NaEuS2 (R-3m): calculated and measured properties

Lattice constant a. Calculations give 4.036 Å with GGA-PBEsol. Experiment gives 4.042 Å (α-NaFeO2 type, X-ray diffraction).

Lattice constant c. Calculations give 19.55 Å with GGA-PBEsol. Measurements give 19.92 Å (α-NaFeO2 type, X-ray diffraction).